DFT results

K₂CdGeSe₄ (space group I4̄2m) | GGA-PBEsol | hole mass (harmonic mean over directions) 0.879 m_e | shear modulus (Hill average) 12.24 GPa | Young's modulus (Hill average) 31.30 GPa | elastic constant C11 40.09 GPa | elastic constant C12 13.13 GPa
Pb₂TeI₂ (space group R3̄m) | GLLB-SC | hole mass (harmonic mean over directions) 0.466 m_e